Simulation summary

1. Mg6ZnAlSbTe7 (Pmn21): DFT-HSE06 (remark: or more) hole mass in HSE06, in the heaviest direction 50 mₑ
2. Mg3In2AlP3Se3 (Pmn21), carriers: holes: DFT-HSE06 (remark: or more) hole mass in HSE06, in the heaviest direction 50 mₑ
3. Al3AsS3 (Pmn21): DFT-HSE06 (remark: or more) hole mass in HSE06, in the heaviest direction 50 mₑ
4. AgGaSi3H2Br3 (P-1), carriers: holes: DFT-HSE06 (remark: or more) hole mass in HSE06, in the heaviest direction 50 mₑ
5. CdZn4Te5 (P3m1): DFT-HSE06 (remark: or more) hole mass in HSE06, in the heaviest direction 50 mₑ
6. Cu2MgAl3PS5 (P-4), carriers: both: DFT-HSE06 (remark: or more) hole mass in HSE06, in the heaviest direction 50 mₑ